Computed values

purple plague (AuAl2) in Fm-3m, dilute Si solute | DFT (r2SCAN) (remark: it replaces Au; with a chemical potential of -1.45 eV for the replaced atom) | enthalpy of dissolution of the solute from its elemental form -0.18 eV
4H-SiC, C_i-H_i | hybrid DFT (HSE06) | pairing energy for Fermi level at the valence band maximum (positive if bound) 0.09 eV | pairing energy for Fermi level in the middle of the gap (positive if bound) 2.86 eV | pairing energy for Fermi level at the conduction band minimum (positive if bound) 1.20 eV | pairing energy for neutral defects (positive if bound) 3.62 eV